According to PET-OMAD-S (machine-learned potential), Ba3Al2MoO9 (P-3m1, #164) (at 2 GPa) (remark: without LO-TO splitting) has a highest zone-center phonon of 735 cm-1.
According to GGA-PBEsol, CdGaSbTe (R3m, #160) (+0.75% biaxial strain in the (0001) plane) (remark: without LO-TO splitting) has a highest zone-center phonon of 202 cm-1.
At the PET-OMat-S (machine-learned potential) level, TiMoN (P31m, #157) (remark: without LO-TO splitting) shows a highest zone-center phonon of 591 cm-1.
At the PET-MAD-S 1.6 (machine-learned potential) level, CaSrBiAsO6 (R3, #146) (remark: without LO-TO splitting) shows a highest zone-center phonon of 697 cm-1.
At the GGA-PBEsol level, PtSi3C3Sn (Pm, #6) (remark: without LO-TO splitting) shows a highest zone-center phonon of 757 cm-1.
According to GGA-PBEsol, Zr3AgZn2 (P4/mmm, #123) (remark: without LO-TO splitting) has a highest zone-center phonon of 186 cm-1.
At the GGA-PBEsol level, MgC2 (P42/mnm) (remark: without LO-TO splitting) shows a highest zone-center phonon of 1932 cm-1.
According to r²SCAN, WB2 (R-3m, #166) (remark: without LO-TO splitting) has a highest zone-center phonon of 916 cm-1.